Computed values

According to rev-vdW-DF2, N(ads) on the Si-terminated (101̄2) face of NbSi₂ (least tightly bound of 10 adsorbed N per cell (9.8 per nm²), on its energetically most favorable site, with the others kept on the surface) (remark: the layer reconstructs the surface, and other reconstructions may be lower) has a vibrational frequency of N in the fixed host (lowest of three modes) of 354 cm⁻¹, a vibrational frequency of N in the fixed host (middle of three modes) of 444 cm⁻¹ and a vibrational frequency of N in the fixed host (highest of three modes) of 842 cm⁻¹.